crystal & space group & case & method & result \\
\hline
Cs$_{2}$Ag$_{2}$Cu$_{2}$TaVTe$_{8}$ & P2 & - & r²SCAN+rVV10 & shear modulus 10 GPa; Young's modulus 25 GPa \\
Mn$_{2}$TiO$_{6}$ & Pnnm & - & r²SCAN+U & net magnetic moment μ 0.0 Bohr magnetons per atom \\
Mo$_{4}$TcSiB$_{2}$ & I4/mcm & spin-orbit: if heavy & r2SCAN meta-GGA & α²F-weighted log-average phonon energy from r2SCAN, including any correction for SOC 19.8 meV; clean-limit λ$_{L}$ (r2SCAN, SOC-corrected where applicable) 63 nm; ξ$_{0}$ (clean limit, r2SCAN + any SOC correction) 15 nm; superconducting gap variation across the Fermi surface (r2SCAN, SOC-corrected where applicable) 21 %; electron–phonon coupling constant times mean square phonon energy (r2SCAN, including any spin–orbit correction) 685 meV² \\
Cs$_{4}$NbInP$_{4}$ & I222 & temperature: 900, bands: hse06, carriers: holes, doping: 19 & strained cells' levels (r²SCAN, without spin-orbit coupling) & hole deformation potential 1.1 eV \\
SrCaYInTe$_{4}$ & P2/m & - & HSEsol & computed energy gap 1.0 eV \\
(0001) SnTaS$_{2}$ surface & R$\bar{3}$m & - & r2SCAN meta-GGA & surface formation energy 0.3 J m⁻² \\
CaZnSb$_{2}$ & I4/mmm & - & r2SCAN meta-GGA & cell volume per atom 26 Å3/atom \\
(0001) SrCu$_{2}$Al surface & P6$_{3}$/mmc & - & DFT (PBEsol) & surface formation energy 0.9 J m⁻² \\